DFT results

[r2SCAN+rVV10 with HSE06 band edges] InSb (110) (F-43m)/SrAl4O7 (001) (C2/c) interface: barrier height for holes going from InSb to SrAl4O7 = 2.99 eV, barrier height for electrons going from SrAl4O7 to InSb = -2.51 eV
[r2SCAN+rVV10] SrF2 (110) (Fm-3m) on top of MoS2 (0001) (P6_3/mmc), lattice match 2: ideal work of separation (W_sep) = 0.303 J/m², closest atomic contact across the interface = 3.13 Å, interfacial dipole energy = -0.294 eV